First-principles data

formula; symmetry; functional; remark; ΔHf [eV/atom]
Ge3Sn; Cm; DFT (PBEsol); -; 0.04
Ru2PtNiAl4; R-3m; PET-OMat-S (machine-learned potential); -; -0.78
MgCd2ZnO4; Cm; MACE-MPA-0+D3(BJ) (machine-learned potential); -; -1.64
MgGe2O3; P4mm; DFT (r2SCAN); doubtful: it includes the strain energy of another functional's geometry; -1.55
Zn5S3Te2; I4/mmm; DFT-LDA; -; -0.39
HfTa2NbC4; R3m; MACE-MPA-0 (machine-learned potential); -; -0.74
CdZn3O4; Cm; PBE+D3; doubtful: it includes the strain energy of another functional's geometry; -1.31
AlGa3Sb4; P-43m; DFT (r2SCAN); doubtful: it includes the strain energy of another functional's geometry; -0.25
Li3Au3PAs; P3m1; r2SCAN+rVV10; doubtful: it includes the strain energy of another functional's geometry; -0.31
In2Al5PAs6; Cm; DFT (PBE); -; -0.42
ScGaN2; I41/amd; PET-OMAD-S (machine-learned potential); -; -1.09
NbInS2; P-6m2; DFT (PBE); -; -0.92